DFT results

1. N dangling bond (backed by two Si) near the interface of nitrided SiO2 on Si0.75Ge0.25(110) strained to Si, 0.3 Å into the amorphous SiO2 from interface 2, total charge 0, reaction: N• + H2 → N-H + H: r2SCAN+rVV10 (remark: one path at one site in one model; the released atom ends up bonded, not free; the reactants have a lower arrangement; not checked against measurements) forward barrier 0.61 eV, reaction energy (final less initial state) -0.87 eV
2. an O vacancy near the interface of amorphous Al2O3 on bixbyite In2O3(001), 4.8 Å into the bixbyite In2O3 from interface 2, total charge +1, reaction: H in the O vacancy → the vacancy + H on a nearby anion: r2SCAN meta-GGA (remark: one path at one site in one model; not checked against measurements) forward barrier 1.55 eV, reverse barrier 0.84 eV, reaction energy (final less initial state) 0.71 eV
3. vacant O site near the interface of (001)-oriented monoclinic HfO2 on amorphous SiO2, 2.2 Å into the amorphous SiO2 from interface 1, total charge 0, reaction: among the atoms of Si-Si + a free H atom, a step that breaks Si-Si and Si-O and forms Si-H: RPBE (remark: one path at one site in one model; a more direct path may be much lower; the start is hardly a minimum; not checked against measurements) forward barrier 0.13 eV
4. SiO2/Si(001) (model 2), Si dangling bond (backed by three Si, a model of the Pb1 centre) near the interface, 1.1 Å into the Si from interface 2, total charge 0, reaction: Si-H → H in one of that atom's back bonds: HISS (remark: one path at one site in one model; the bonds that change differ from those named; an end point may not be fully relaxed; more than one step, with one saddle converged; the same calculation in HSE06 missed its lab check) forward barrier 2.08 eV, reverse barrier 0.55 eV
5. Si DB backed by three Si atoms near the Si(001)/Al2O3 interface, 0.9 Å into the Si from interface 1, the upper (001) face of Si against Al2O3, total charge 0, reaction: Si-H + HF → Si-F + H2: HISS (remark: one path at one site in one model; the bonds that change differ from those named; not checked against measurements) forward barrier 2.00 eV, reverse barrier 2.05 eV, reaction energy (final less initial state) -0.05 eV
6. Si3≡C• dangling bond near the SiO2/4H-SiC polar-face interfaces, model 2, 0.8 Å into the 4H-SiC from interface 2, the C face, (000-1), of 4H-SiC against SiO2, total charge 0, reaction: C• + H2 → C-H + H: r2SCAN meta-GGA (remark: one path at one site in one model; the same calculation in HSE06 missed its lab check) forward barrier 0.81 eV, reverse barrier 0.61 eV, reaction energy (final less initial state) 0.20 eV
7. Ga3≡N• dangling bond near the SiO2/polar GaN interfaces, 1.0 Å into the GaN from interface 2, the N face, (000-1), of GaN against SiO2, total charge 0, reaction: among the atoms of N-H + H′2, a step that breaks H-H and forms N-H and Si-H: r2SCAN meta-GGA (remark: one path at one site in one model; a more direct path may be much lower; not checked against measurements) forward barrier 0.89 eV, reverse barrier 0.75 eV
8. Ge dangling bond bonded to two Si atoms and one Ge atom near the interface between SiO2 and fully relaxed Si0.5Ge0.5(001), 0.5 Å into the Si0.5Ge0.5 from interface 2, total charge 0, reaction: Ge• + H2 → Ge-H + H: RPBE (remark: one path at one site in one model; the released atom ends up bonded, not free; more than one step, with one saddle converged; the same calculation in HSE06 missed its lab check) forward barrier 1.75 eV
9. an O vacancy near the interface of amorphous SiO2 on rutile SnO2(101), 0.3 Å into the rutile SnO2 from interface 1, total charge +1, reaction: H in the O vacancy → the vacancy + H on a nearby anion: HSE06 hybrid DFT (remark: one path at one site in one model; not checked against measurements) forward barrier 0.90 eV, reverse barrier 0.04 eV, reaction energy (final less initial state) 0.87 eV
10. a regular Hf-O bond near the interface of amorphous HfO2 on amorphous In2O3, 2.0 Å into the amorphous HfO2 from interface 1, total charge 0, reaction: among the atoms of Hf-O + HF, a step that breaks In-O, In-O, In-O, In-O, In-O, Hf-O, Hf-O, Hf-F, Hf-O, Hf-O and Hf-F and forms In-O, In-O, In-O, In-O, Hf-O, Hf-O, Hf-F, Hf-F, Hf-O and Hf-O: HSE06 hybrid DFT (remark: one path at one site in one model; a more direct path may be much lower; may include a change elsewhere in the stack; not checked against measurements) forward barrier 1.43 eV, reverse barrier 0.80 eV
11. a Si dangling bond (backed by two Ge and one Si) near the interface of HfO2/SiO2 on Si0.75Ge0.25(001) strained to Si, 0.6 Å into the Si0.75Ge0.25 from interface 4, the lower (001) face of Si0.75Ge0.25 against SiO2, total charge 0, reaction: Si-H + H′2 → Si-H′ + HH′: HISS (remark: one path at one site in one model; more than one step, with one saddle converged; the same calculation in HSE06 missed its lab check) forward barrier 3.18 eV, reverse barrier 3.18 eV
12. O-vacancy defect near the interface of an amorphous Al2O3 film on amorphous InGa3Zn2O8, 1.1 Å into the amorphous InGa3Zn2O8 from interface 1, total charge +1, reaction: H in the O vacancy → the vacancy + H on a nearby anion: HSE06 hybrid DFT (remark: one path at one site in one model; not checked against measurements) forward barrier 1.26 eV, reverse barrier 0.73 eV, reaction energy (final less initial state) 0.53 eV
13. O vacancy near the interface of HfO2/SiO2 on Si(001), 0.1 Å into the amorphous HfO2 from interface 2, the first interface of SiO2 with HfO2, total charge 0, reaction: the O vacancy + H2 → 2 H on its cations: r2SCAN meta-GGA (remark: one path at one site in one model; not checked against measurements) forward barrier 0.16 eV, reverse barrier 1.88 eV, reaction energy (final less initial state) -1.72 eV
14. an O vacancy near the interface of amorphous SiO2 on amorphous InGaZnO4, 5.5 Å into the amorphous SiO2 from interface 1, total charge 0, reaction: Si-Si + H2 → Si-H + H-Si: r2SCAN+rVV10 (remark: one path at one site in one model; may include a change elsewhere in the stack; not checked against measurements) forward barrier 2.22 eV, reverse barrier 2.66 eV, reaction energy (final less initial state) -0.44 eV
15. a regular O atom near the interface of amorphous HfO2 on amorphous InGa3Zn2O8, 6.3 Å into the amorphous InGa3Zn2O8 from interface 2, total charge +1, reaction: O-H → H on another O, sought towards the channel's middle: r2SCAN meta-GGA (remark: one path at one site in one model; the start is hardly a minimum; the reactants have a lower arrangement; not checked against measurements) forward barrier 0.00 eV
16. O-vacancy defect near the interface of an amorphous Al2O3 film on amorphous In3GaZn2O8, 0.4 Å into the amorphous Al2O3 from interface 1, total charge +2, reaction: H in the O vacancy + H on a nearby anion → the vacancy + H2: r2SCAN meta-GGA (remark: one path at one site in one model; may include a change elsewhere in the stack; not checked against measurements) forward barrier 0.96 eV, reverse barrier 1.32 eV, reaction energy (final less initial state) -0.36 eV